Calculated properties

Crystal  System  Method  Remark  Result
(-111)-oriented monoclinic HfO2 after surface hydroxylation (2.3 × 10¹⁴ terminal and 2.3 × 10¹⁴ bridging OH groups/cm²)  surface O atom (bonded to 3 Hf, and to Si of the adsorbate; 1.3 Å below the adsorbate-free surface's top heavy atom) beside the adsorbed product of the step O-Si(OEt)3* + H2O → O-Si(OH)(OEt)2* + EtOH (earlier: Si(OEt)4 binds at O-H and loses OEt as EtOH), coverage 0.76 per nm²  r²SCAN ΔSCF on r²SCAN+rVV10 geometries  its lab check passed, but had no case like this; the product may have lower forms  O 1s core ionization energy (relative to the vacuum level of the surface with no adsorbate, calibrated using one experimental peak) 535.44 eV; O 1s binding energy shift relative to the substrate peak 0.24 eV; O 1s BE shift from the substrate line (initial-state part only) -0.14 eV; final-state contribution to the O 1s core-level shift relative to the substrate peak 0.38 eV
OH-terminated α-cristobalite SiO2(101) bearing 4.9 single Si–OH groups per square nanometer  O atom (in C4H12NO3Si; bonded to O and Si; accepting an H bond from O) of the adsorbed product of the step O-SiH2(NEt2)* + O3 → O-SiH(NEt2)(OOOH)* (earlier: SiH2(NEt2)2 binds at O-H and loses NEt2 as HNEt2), coverage 0.61 per nm²  r²SCAN ΔSCF on r²SCAN+rVV10 geometries  its lab check passed, but had no case like this; the product may have lower forms; less sure, as electrons probably drifted into a level that the hole pulls down  O 1s core ionization energy (relative to the vacuum level of the surface with no adsorbate, calibrated using one experimental peak) 538.75 eV; O 1s binding energy shift relative to the substrate peak 0.78 eV; final-state contribution to the O 1s core-level shift relative to the substrate peak -0.79 eV